First-principles data

According to DFT (PBE), hexagonal sodium chromium disulfide [P6<sub>3</sub>mc] has a formation energy per atom of -0.96 eV per atom.